BaSi4O9 [C2/m] was studied in PBE0, where its calculated least direct gap equals 7.49 eV, its calculated band gap with spin-orbit coupling equals 7.39 eV, its density equals 3.16 g/cm³ and its energy above competing phases equals 17 meV/atom. barite-type strontium sulfate was studied in HSE06, where its calculated least direct gap equals 8.12 eV, its density equals 3.90 g/cm³ and its energy above competing phases equals 14 meV/atom. Measurements on it find a density of 4 g/cm³ (celestine).